Computed values

crystal; symmetry; theory; result
Cr2FeAl; Immm; r2SCAN; "second-order elastic constant C44 96.9 GPa; second-order elastic constant C55 136 GPa; second-order elastic constant C66 136 GPa"
NaCoVSe3; P21/m; HSE06; theoretical min. direct gap 0.87 eV
Al3GaY2; Pmm2, orthorhombic; r2SCAN; mean imaginary part of the interband dielectric function from 800 to 2500 nm 22
Ba2H6Mg; P-3m1, trigonal; r2SCAN + SOC; "valence-band spin-splitting energy 0.00 meV; α (VB spin splitting) 0.00 eV Å; conduction-electron spin splitting 0.00 meV; spin-splitting parameter α of the conduction band 0.00 eV Å"
MgYZn4; F-43m, cubic; r2SCAN; "R(450 nm) 77 %; R(550 nm) 72 %; R(633 nm) 75 %; R(650 nm) 74 %"
Ba2Fe2O6Sr; I4/mmm, tetragonal; r2SCAN+U; "magnitude of the Sr quadrupole coupling constant 38.3 MHz; highest NQR transition frequency for Sr 6.38 MHz; main component V_zz of the EFG tensor at Fe 3.11 ×10²¹ V/m²; iron electric field gradient (EFG) asymmetry parameter 0.00"
Zr4MoIr3; I4/mmm; r2SCAN; atomic volume 18 Å3/atom
CrB-type strontium monosilicide; Cmcm, orthorhombic; r2SCAN; "real dielectric function ε_1(633 nm) 13; optical dielectric constant (imaginary part, 633 nm) 7.7"
ClI2Tl3; C2/c, monoclinic; HSE06; theoretical band gap 2.7 eV
Cu4HfTi; Cmmm, orthorhombic; r2SCAN; theoretical band gap 0.0 eV
GaSe2; Pm, monoclinic; r2SCAN+rVV10; second-order elastic constant C46 -1.8 GPa
UO2(H3PO2)(H2PO2)2; P212121; r2SCAN; bulk elastic modulus 16 GPa
Pt3Pu5; P6_3/mcm, hexagonal; r2SCAN; "orbital-resolved DOS at E_F for Pu 6d (eV⁻¹ per Pu atom) 0.36; orbital-resolved DOS at E_F for Pu 5f (eV⁻¹ per Pu atom) 0.85; orbital-resolved DOS at E_F for Pt 5d (eV⁻¹ per Pt atom) 0.12"
BiK4Na2Sb; P-6m2, hexagonal; r2SCAN+rVV10; "⟨V_Bader⟩(K) 26.5 Å³; ⟨V_Bader⟩(Na) 14.3 Å³; ⟨V_Bader⟩(Bi) 85.0 Å³; ⟨V_Bader⟩(Sb) 82.3 Å³"
MnSbZr; Pnma, orthorhombic; r2SCAN; atomic volume 20 Å3/atom
LiSmSn; P6_3mc, hexagonal; r2SCAN; "CIELAB lightness 74; color coordinate a* 1; colour coordinate b* 10; C* value in CIELAB color space 10"